Calculations on the gas-phase ion-pair formation e⁻ + Co(CO)(NO)(PH3) → Co(NO)(PH3)⁻ + CO⁺ + e⁻ with B2GP-PLYP-D3(BJ)//ωB97X-D3(BJ) (remark: not checked against measurements; an electronic state is unsure) yield a thermochemical threshold Eth(0 K) of 15.45 eV. Calculations on the gas-phase dissociative ionization e⁻ + MoCpMe(CO)3 → MoCp(CO)3⁺ + CH3 + 2 e⁻ with B2GP-PLYP-D3(BJ)//ωB97X-D3(BJ) (remark: not checked against measurements) yield a thermochemical threshold Eth(0 K) of 9.30 eV. Calculations on the gas-phase dissociative ionization e⁻ + HfCl4(PMe3) → HfCl4⁺ + PMe3 + 2 e⁻ with PBE0-D3(BJ)//ωB97X-D3(BJ) (remark: not checked against measurements) yield a thermochemical threshold Eth(0 K) of 12.36 eV. Calculations on the gas-phase ion-pair formation e⁻ + SiMe(NH2) → Si(NH2)⁺ + CH3⁻ + e⁻ with r²SCAN-D4//ωB97X-D3(BJ) (remark: not checked against measurements) yield a thermochemical threshold Eth(0 K) of 10.01 eV.